Crystal & Space group & Functional & Bulk modulus under hydrostatic loading [GPa] \\
\hline
Zn$_{20}$Ir$_{2}$Ce & Fd-3m, cubic & r²SCAN & 107 \\
Ca5Ta4O15 & P-3m1 & r²SCAN & 138 \\
Ba3(BO3)2 & C2/m & r²SCAN & 52.6 \\
ordered LaGe$_{0.25}$Si$_{0.75}$ & Cm, monoclinic & r²SCAN & 64.7 \\
GaPtZr$_{6}$ & Pm-3, cubic & r²SCAN & 117 \\
Rh$_{4}$CoLa$_{2}$P$_{3}$ & P-4m2, tetragonal & r²SCAN & 159 \\
LaCN$_{2}$F & Cmcm, orthorhombic & r²SCAN & 104 \\
WCu$_{2}$Te$_{4}$ & I-42m, tetragonal & r²SCAN+rVV10 & 24.4 \\